## ordered Hf0.5Zr0.25Ti0.25O2 (Pm, no. 6), point defect V(O)× (next to 3 Hf and 1 Zr), supercell size: 24 atoms, reference: pure elements
RPBE results
remark: doubtful: it includes the strain energy of another functional's geometry
formation energy: 5.6 eV

## SrTe (strontium telluride), (001) surface slab, ≈13 Å thick, Sr → Ca substitution at the outermost Sr sites
r2SCAN meta-GGA results
ionization potential (IP): 5.1 eV

## stannite CZTS, point defect V(S)×, supercell size: 32 atoms, reference: pure elements
DFT (PBE) results
formation energy: 1.4 eV

## Bi2Te3 (bismuth telluride) (R-3m, no. 166), free-standing 2D crystal, N = 3 layers
PBE+D3(BJ) results
conduction band minimum below the vacuum level: 4.5 eV
experiment: Bi2Te3 (R-3m): electron affinity 5.2 eV

## ordered MgIn0.5Al1.5O4 (Cm, no. 8), point defect V(O)× (site 6 of 8), calculated in a cell of 56 atoms
DFT (PBE) results
theoretical maximum bandgap in the neighbourhood of the Fermi energy: 1.720 eV
theoretical energy gap between occupied and unoccupied states: 1.720 eV

## AlB2-type yttrium diboride(11-20) surface, 9.8 Å slab
DFT (PBE) results
N(E) within ~0.2 eV of EF: 0.485 states/eV per atom

## HfNbO4 (hafnium niobium oxide) (I-4m2, no. 119), (100) surface, 4.0 Å slab
DFT (PBEsol) results
surface energy: 0.8 J/m^2

## InGa2Sb3Te9, sheet
DFT (PBEsol) results
E_form: -0.1 eV atom⁻¹

## RhNiAs (rhodium nickel arsenide) (P4/nmm, no. 129)
rev-vdW-DF2 results
N(E) within ~0.4 eV of EF: 0.249 states/eV per atom

## LiAuI4 (P21/c)
PBE+D3(BJ) results
hole effective mass (harmonic mean over directions): 0.992 m0

## AlGe2TaO8 (I-4m2, no. 119)
DFT-LDA results
E_form: -2.5 eV atom⁻¹

## Sr-In-Sn compound SrInSn (P6_3/mmc, no. 194), point defect V(Sr)× (next to 6 Sn), calculated in a cell of 36 atoms
DFT (PBEsol) results
theoretical energy gap between occupied and unoccupied states: 0.000 eV

## PbCl2-type thorium disulfide, point defect Sb(S) (12-fold site), 1/16 substitution
r2SCAN meta-GGA results
unit-cell edge length a: 7.298 Å
lattice parameter b: 4.352 Å
cell parameter along the c axis: 8.831 Å
average bond length at the dopant site (12 nearest neighbors): 3.323 Å
change in average atomic volume: 3.233 %

## ordered Sn0.5Si0.25Ge0.25C (P-4m2, no. 115), point defect Ga(Sn), 1/8 substitution
DFT (PBEsol) results
unit-cell edge length a: 3.321 Å
cell parameter along the c axis: 9.561 Å
average bond length at the dopant site (4 nearest neighbors): 2.068 Å
change in average atomic volume: -1.313 %

## B20-type manganese monogermanide(001) surface, 9.2 Å slab
RPBE results
N(E) within ~0.2 eV of EF: 0.637 states/eV per atom
spin polarization near the Fermi level: -5.25 %
maximum spin magnetic moment on a single atom: 2.804 μ_B

## Sn2TeS2Se (Cm)
DFT-LDA results
cell volume per atom: 25 Å3/atom